compound & space group & method & V/N [Å³/atom] \\
\hline
BePdF6 & P1 & r2SCAN meta-GGA & 11.5 \\
monoclinic Y$_{6}$C$_{2}$I$_{7}$ & C2/m & r²SCAN+rVV10 & 29.3 \\
orthorhombic Rb$_{2}$Pd$_{3}$S$_{4}$ & Fmmm & HSEsol & 24.3 \\
trigonal HfNi$_{3}$Sn$_{2}$ & P-3m1 & DFT (PBE) & 15.9 \\